Calculated properties

Formula  Space group  System  Theory  Remark  Result
ordered Hf0.5Zr0.5Se2  I-4m2, tetragonal  -  LAK  -  cell volume per atom 28.3 Å³ per atom
Mo3ReS5Se3  P3m1  +1.6% biaxial strain in the (0001) plane, other dimensions held  LAK  doubtful  electronic density of states near the Fermi level (within about 0.4 eV) 0.150 states/eV per atom; spin polarisation near the Fermi level 60.34 %